DFT results

Q: What does r2SCAN meta-GGA give for AgSn2 (I4/mmm)?
A: The electron occupation of the 4d subshell per silver atom is 9.8, the barycentre of the filled part of the Ag 4d band referenced to the Fermi energy is -5.17 eV, the electron occupation of the 5s subshell per tin atom is 1.7, the barycentre of the filled part of the Sn 5s band referenced to the Fermi energy is -6.63 eV, the electron occupation of the 5p subshell per tin atom is 2.5 and the barycentre of the filled part of the Sn 5p band referenced to the Fermi energy is -3.25 eV.

Q: What does r2SCAN meta-GGA give for CoPa2ZrS5 (Cmc21)?
A: The electron occupation of the 3d subshell per cobalt atom is 7.9, the barycentre of the filled part of the Co 3d band referenced to the Fermi energy is -1.93 eV, the electron occupation of the 6d subshell per protactinium atom is 2.6, the electron occupation of the 5f subshell per protactinium atom is 1.9, the barycentre of the filled part of the Pa 5f band referenced to the Fermi energy is -1.58 eV and the electron occupation of the 4d subshell per zirconium atom is 3.0.

Task: estimate the r2SCAN+U result for Na3Cu(AsO4)(CO3) (P21/m).
Answer: electron occupation of the 3d subshell per copper atom 9.2, occupied Cu 3d band centre relative to the VBM -3.05 eV, electron occupation of the 2p subshell per carbon atom 1.4, occupied C 2p band centre relative to the VBM -5.93 eV, electron occupation of the 4s subshell per arsenic atom 0.5 and occupied As 4s band centre relative to the VBM -8.51 eV

Task: estimate the r2SCAN meta-GGA result for HfRhSn (P-62c).
Answer: electron occupation of the 5p subshell per tin atom 2.9 and barycentre of the filled part of the Sn 5p band referenced to the Fermi energy -3.62 eV

Task: estimate the r2SCAN meta-GGA result for Sc8RuBi2 (Immm).
Answer: electron occupation of the 6p subshell per bismuth atom 3.9 and barycentre of the filled part of the Bi 6p band referenced to the Fermi energy -3.65 eV

Q: What does r2SCAN meta-GGA give for BaIrSn2Ge (I4mm)?
A: The electron occupation of the 5p subshell per tin atom is 2.7, the barycentre of the filled part of the Sn 5p band referenced to the Fermi energy is -2.98 eV, the electron occupation of the 4s subshell per germanium atom is 1.6, the barycentre of the filled part of the Ge 4s band referenced to the Fermi energy is -8.23 eV, the electron occupation of the 4p subshell per germanium atom is 2.9 and the barycentre of the filled part of the Ge 4p band referenced to the Fermi energy is -2.69 eV.

Q: What does r2SCAN meta-GGA give for La4CoZn2 (P21/m)?
A: The electron occupation of the 5d subshell per lanthanum atom is 2.5, the barycentre of the filled part of the La 5d band referenced to the Fermi energy is -1.45 eV, the electron occupation of the 4f subshell per lanthanum atom is 0.2, the barycentre of the filled part of the La 4f band referenced to the Fermi energy is -1.22 eV, the electron occupation of the 3d subshell per cobalt atom is 7.9 and the barycentre of the filled part of the Co 3d band referenced to the Fermi energy is -1.79 eV.

Q: What does r2SCAN meta-GGA give for EuZn2As2 (P-3m1)?
A: The electron occupation of the 5d subshell per europium atom is 1.7, the electron occupation of the 4f subshell per europium atom is 6.9, the barycentre of the filled part of the Eu 4f band referenced to the Fermi energy is -0.39 eV, the electron occupation of the 3d subshell per zinc atom is 10, the barycentre of the filled part of the Zn 3d band referenced to the Fermi energy is -8.16 eV and the electron occupation of the 4s subshell per arsenic atom is 1.6.

Task: estimate the r2SCAN meta-GGA result for In2TiO5 (Pnma).
Answer: electron occupation of the 5s subshell per indium atom 0.6, occupied In 5s band centre relative to the VBM -4.46 eV, electron occupation of the 5p subshell per indium atom 0.7, occupied In 5p band centre relative to the VBM -2.80 eV, electron occupation of the 3d subshell per titanium atom 1.9 and occupied Ti 3d band centre relative to the VBM -2.85 eV

Q: What does r2SCAN meta-GGA give for MoFe2Ni (P4/mmm)?
A: The electron occupation of the 4d subshell per molybdenum atom is 5.4, the barycentre of the filled part of the Mo 4d band referenced to the Fermi energy is -3.59 eV, the electron occupation of the 3d subshell per iron atom is 6.8, the barycentre of the filled part of the Fe 3d band referenced to the Fermi energy is -2.66 eV, the electron occupation of the 3d subshell per nickel atom is 8.8 and the barycentre of the filled part of the Ni 3d band referenced to the Fermi energy is -2.66 eV.

Q: What does r2SCAN meta-GGA give for Sr3Ge2Si2 (Immm)?
A: The electron occupation of the 4s subshell per germanium atom is 1.5, the barycentre of the filled part of the Ge 4s band referenced to the Fermi energy is -8.84 eV, the electron occupation of the 4p subshell per germanium atom is 3.5, the barycentre of the filled part of the Ge 4p band referenced to the Fermi energy is -2.81 eV, the electron occupation of the 3p subshell per silicon atom is 3.2 and the barycentre of the filled part of the Si 3p band referenced to the Fermi energy is -3.49 eV.

Q: What does r2SCAN meta-GGA give for AgIn5Ga (C2/c)?
A: The electron occupation of the 4s subshell per gallium atom is 1.3, the barycentre of the filled part of the Ga 4s band referenced to the Fermi energy is -5.66 eV, the electron occupation of the 4p subshell per gallium atom is 2.0 and the barycentre of the filled part of the Ga 4p band referenced to the Fermi energy is -3.42 eV.

Task: estimate the r2SCAN meta-GGA result for YCoIn5 (P4/mmm).
Answer: electron occupation of the 4d subshell per yttrium atom 2.4, barycentre of the filled part of the Y 4d band referenced to the Fermi energy -2.43 eV, electron occupation of the 3d subshell per cobalt atom 8.0, barycentre of the filled part of the Co 3d band referenced to the Fermi energy -1.35 eV, electron occupation of the 5s subshell per indium atom 1.1 and barycentre of the filled part of the In 5s band referenced to the Fermi energy -5.88 eV

Q: What does r2SCAN meta-GGA give for La2HfVN5 (Cmc21)?
A: The electron occupation of the 3d subshell per vanadium atom is 3.2, the occupied V 3d band centre relative to the VBM is -3.08 eV, the electron occupation of the 2p subshell per nitrogen atom is 4.0 and the occupied N 2p band centre relative to the VBM is -2.07 eV.

Q: What does r2SCAN+rVV10 give for Y2SiCl2 (P-3m1)?
A: The electron occupation of the 4d subshell per yttrium atom is 1.7, the occupied Y 4d band centre relative to the VBM is -2.79 eV, the electron occupation of the 3p subshell per silicon atom is 3.3, the occupied Si 3p band centre relative to the VBM is -1.42 eV, the electron occupation of the 3p subshell per chlorine atom is 5.4 and the occupied Cl 3p band centre relative to the VBM is -5.22 eV.

Task: estimate the r2SCAN+rVV10 result for BaIn2Te4 (Cccm).
Answer: electron occupation of the 5p subshell per barium atom 6.0, occupied Ba 5p band centre relative to the VBM -12.90 eV, electron occupation of the 5s subshell per indium atom 1.1, occupied In 5s band centre relative to the VBM -5.47 eV, electron occupation of the 5p subshell per indium atom 1.7 and electron occupation of the 5s subshell per tellurium atom 1.8

Q: What does r2SCAN meta-GGA give for V3Ru4Ge (R-3m)?
A: The electron occupation of the 3d subshell per vanadium atom is 3.8, the barycentre of the filled part of the V 3d band referenced to the Fermi energy is -2.74 eV, the electron occupation of the 4d subshell per ruthenium atom is 7.4, the barycentre of the filled part of the Ru 4d band referenced to the Fermi energy is -3.48 eV, the electron occupation of the 4s subshell per germanium atom is 1.3 and the barycentre of the filled part of the Ge 4s band referenced to the Fermi energy is -10.43 eV.

Task: estimate the r2SCAN meta-GGA result for Sc2Hf3Al (Cmmm).
Answer: electron occupation of the 3d subshell per scandium atom 1.8, barycentre of the filled part of the Sc 3d band referenced to the Fermi energy -1.21 eV, electron occupation of the 5d subshell per hafnium atom 3.1, barycentre of the filled part of the Hf 5d band referenced to the Fermi energy -1.32 eV, electron occupation of the 3p subshell per aluminum atom 2.6 and barycentre of the filled part of the Al 3p band referenced to the Fermi energy -2.21 eV

Q: What does r2SCAN+rVV10 give for P2Te4O13 (P21/c)?
A: The electron occupation of the 3p subshell per phosphorus atom is 1.0, the occupied P 3p band centre relative to the VBM is -5.60 eV, the electron occupation of the 5s subshell per tellurium atom is 1.5, the occupied Te 5s band centre relative to the VBM is -8.50 eV, the electron occupation of the 5p subshell per tellurium atom is 1.8 and the occupied Te 5p band centre relative to the VBM is -5.08 eV.

Task: estimate the r2SCAN meta-GGA result for Hf3Cu2Zn7 (R-3m).
Answer: electron occupation of the 5d subshell per hafnium atom 3.6, barycentre of the filled part of the Hf 5d band referenced to the Fermi energy -1.90 eV, electron occupation of the 3d subshell per copper atom 9.8, barycentre of the filled part of the Cu 3d band referenced to the Fermi energy -3.37 eV, electron occupation of the 3d subshell per zinc atom 9.9 and barycentre of the filled part of the Zn 3d band referenced to the Fermi energy -7.53 eV

Q: What does r2SCAN meta-GGA give for BaPdAg (C2/m)?
A: The electron occupation of the 5p subshell per barium atom is 6.0, the barycentre of the filled part of the Ba 5p band referenced to the Fermi energy is -13.99 eV, the electron occupation of the 4d subshell per palladium atom is 9.6, the barycentre of the filled part of the Pd 4d band referenced to the Fermi energy is -2.50 eV, the electron occupation of the 4d subshell per silver atom is 9.9 and the barycentre of the filled part of the Ag 4d band referenced to the Fermi energy is -4.80 eV.

Q: What does r2SCAN meta-GGA give for YNi11Si (C2/m)?
A: The electron occupation of the 4d subshell per yttrium atom is 2.3, the barycentre of the filled part of the Y 4d band referenced to the Fermi energy is -3.03 eV, the electron occupation of the 3d subshell per nickel atom is 8.8, the barycentre of the filled part of the Ni 3d band referenced to the Fermi energy is -2.20 eV, the electron occupation of the 3p subshell per silicon atom is 3.2 and the barycentre of the filled part of the Si 3p band referenced to the Fermi energy is -4.85 eV.

Q: What does r2SCAN meta-GGA give for VRh2Pt3 (Fddd)?
A: The electron occupation of the 3d subshell per vanadium atom is 3.7, the barycentre of the filled part of the V 3d band referenced to the Fermi energy is -2.23 eV, the electron occupation of the 4d subshell per rhodium atom is 8.2, the barycentre of the filled part of the Rh 4d band referenced to the Fermi energy is -2.85 eV, the electron occupation of the 5d subshell per platinum atom is 8.9 and the barycentre of the filled part of the Pt 5d band referenced to the Fermi energy is -3.90 eV.

Q: What does r2SCAN+U give for MnAl2WO8 (Cmmm)?
A: The electron occupation of the 3d subshell per manganese atom is 4.8, the occupied Mn 3d band centre relative to the VBM is -4.44 eV, the electron occupation of the 3p subshell per aluminum atom is 0.6, the occupied Al 3p band centre relative to the VBM is -4.49 eV, the electron occupation of the 5d subshell per tungsten atom is 2.9 and the occupied W 5d band centre relative to the VBM is -5.36 eV.